According to RPBE, a Si dangling bond (backed by two Si and one Ge, a centre of the Pb family) near the interface of SiO$_2$ on Si$_{0.5}$Ge$_{0.5}$(001) with the in-plane lattice parameter of the Si$_{0.5}$Ge$_{0.5}$ fixed to that of Si (0.9 Å into the Si0.5Ge0.5 from interface 1, total charge 0, reaction: Si-Cl + H2O → Si-OH + HCl) (remark: one path at one site in one model; not checked against measurements) has a ΔE$_{IS}$ relative to a lone neutral passivated DB and H$_2$O gas of 0.84 eV, a ΔE$_{TS}$ relative to a lone neutral passivated DB and H$_2$O gas of 1.46 eV and an energy of the reaction end point, taking the isolated charge-neutral passivated site plus H$_2$O(g) as zero of 1.33 eV.
According to rev-vdW-DF2, the elementary step chd* → cyclo[CH$_2$CHCHCHCHCH]* + H* on Rh(111) with coadsorbed CO at 7.9 per nm² (1.01 nm² cell, chd: 1,3-cyclohexadiene) (remark: this method missed its lab check on clean surfaces' barriers) has a forward activation barrier from the adsorbed reactant of 0.25 eV and a reverse barrier height, E$_b$,rev, from products at infinite separation on the surface of 0.52 eV.
At the LAK on r2SCAN geometries level, an O atom (bonded to 1 Ga and 2 Zn; 1.64 Å from the defect) at interstitial H (charge -1; as a hydroxyl; nearest metals Zn at 2.3 Å, Zn at 2.5 Å, Zn at 2.6 Å, Zn at 2.6 Å and Ga at 2.8 Å) in amorphous Ga-Zn-O with Ga:Zn = 1:1 (remark: such values missed their lab check; a learned potential made the glass; metals trap two of the electrons) shows a ¹⁷O quadrupolar coupling constant C_Q of 3.32 MHz.
At the rev-vdW-DF2 level, an ordered monolayer of the carboxylic acid C12H25NO2 (R-COOH → RCOO* + ½ H2, R = 11-aminoundecyl) on clean TiN(100) surface (3.2 molecules per nm², 2 per cell) (remark: this kind of calculation missed its lab check; such changes were mostly too negative) shows a change in work function after coating (Δφ) of 0.31 eV.
According to LAK on r2SCAN geometries, an O atom (bonded to 3 In and 1 Zn at 1.95 to 2.52 Å) in amorphous In-Ga-Zn oxide (In:Ga:Zn = 10:1:1) (defect-free, quenched sample 5) (remark: such values missed their lab check; a learned potential made the glass) has a ¹⁷O quadrupolar coupling constant C_Q of -2.72 MHz.
According to DD-r2SCAN, a titanium vacancy in anatase titanium dioxide [I4$_1$/amd] (net spin 1 μB at charge -1 and 0 μB at charge -2, in a metastable form at charge -2) (remark: one charge is never the lowest (negative U); such values missed their lab check) has a relaxation energy in charge state -1, from the equilibrium geometry of charge state -2 of 1.54 eV, an electron–phonon coupling strength (Huang–Rhys factor) in charge state -1, from the geometry of charge state -2 of 28, an effective phonon energy ħΩ in charge state -1, along the -1/-2 configuration coordinate of 50 meV, a relaxation energy in charge state -2, from the equilibrium geometry of charge state -1 of 1.51 eV, an electron–phonon coupling strength (Huang–Rhys factor) in charge state -2, from the geometry of charge state -1 of 25 and an effective phonon energy ħΩ in charge state -2, along the -1/-2 configuration coordinate of 55 meV.
At the HSE06 level, rhenium substituting for strontium in cubic strontium titanate (remark: a further charge may be stable) shows a highest stable charge state of 5 e and a lowest stable charge state of 0.00 e.
At the LAK on r2SCAN geometries level, an O atom (bonded to 3 Ga at 1.84 to 2.00 Å) (the 3rd highest in coupling of 3 such) in amorphous form of Ga$_2$O$_3$ (defect-free, quenched sample 6) (remark: such values missed their lab check; a learned potential made the glass) shows a ¹⁷O quadrupolar coupling constant C_Q of 4.77 MHz.
At the r2SCAN with semicore states level, an O atom (bonded to 4 In at 2.08 to 2.30 Å) in amorphous In-Zn-O with In:Zn = 5:1 (defect-free, quenched sample 5) (remark: such values missed their lab check; a learned potential made the glass) shows a ¹⁷O quadrupolar coupling constant C_Q of 1.59 MHz.
At the PBE0-D3(BJ)//ωB97X-D3(BJ) level, the protonolysis reaction WF$_6$(g) + CH$_3$CH$_2$OH(g) → W(CH$_3$CH$_2$O)F$_5$(g) + HF(g) (remark: the same calculation in ωB97M-V missed its lab check on transition metals' reaction enthalpies) shows an enthalpy of reaction at 298 K of -24.5 kJ/mol.
At the r2SCAN on r2SCAN+rVV10 geometries level, one H2 molecule in amorphous Y$_2$Si$_2$O$_7$ network (at one cell's lowest site, centred 2.5 Å from the nearest atom of the undisturbed glass, closest contact H to O 2.17 Å) (remark: not checked against measurements; a learned potential made the glass) shows a solution energy (relative to the free gas, negative if bound) of -0.09 eV.
At the optB88-vdW//rev-vdW-DF2 level, the dissociation of adsorbed CH$_2$CHCH$_2$ into adsorbed CH$_2$CHCH and H on Co/Si-terminated CoSi(100) at a preadsorbed Si coverage of 13.7 nm⁻² (1.17 nm² cell) (remark: the same calculation in rev-vdW-DF2 missed its lab check on clean surfaces' barriers; the surface itself rearranges; the layer rearranges into a higher form than its reference, and a lower one may exist) shows a change in apparent activation energy relative to the clean surface, both measured from the gas phase of 0.58 eV.